Computed values

At the r2SCAN level, Sc2NbRh5 (Pbam) shows a permittivity at 633 nm (ε1) of 1.4 and a permittivity at 633 nm (ε2) of 25.
At the r2SCAN level, ScAg2 (I4/mmm) shows a plasma frequency of 4.43 eV, a rms Fermi velocity of 6.20 ×10⁵ m/s, a resistivity times mean free path of 16.5 ×10⁻¹⁶ Ω m², a lowest plasma frequency of 4.17 eV, a highest plasma frequency of 4.55 eV and a resistivity times mean free path along best axis of 16.0 ×10⁻¹⁶ Ω m².
According to r2SCAN, Co$_4$Sr$_3$Ge$_4$ (I$\bar{4}$3m) has a volume of 19 Å³ per atom.
According to r2SCAN, Pd5AgAs (P4/mmm) has a permittivity at 633 nm (ε1) of -5.0 and a permittivity at 633 nm (ε2) of 16.
According to r2SCAN, ZrScN$_2$ (R$\bar{3}$m) (remark: metallic, and in good metals electrons carry most of the heat) has an electronic thermal conductivity by Wiedemann Franz at 300 K of 54 W/(m K), a bulk over shear modulus of 1.36, a longitudinal sound speed of 8.97 km/s, a transverse sound speed of 5.47 km/s, a mean sound speed of 6.04 km/s, a Debye temperature of 792 K and a minimum lattice thermal conductivity of 2.1 W/(m K).
According to r²SCAN+rVV10, TiIn$_3$Y$_3$Te$_8$ (R$\bar{3}$m) has a nearest neighbours (Ti–Te) of 2.86 Å, a nearest neighbours (Y–Te) of 3.05 Å and a nearest neighbours (In–Te) of 3.26 Å.
At the r²SCAN+rVV10 level, Cs3AcTh2Te6 (C2/m) shows a states at the Fermi level of 0.58 per eV per atom.
According to r2SCAN, Rh$_3$Ni$_3$Nb$_2$ (Pmmm) has a states at the Fermi level of 0.50 per eV per atom.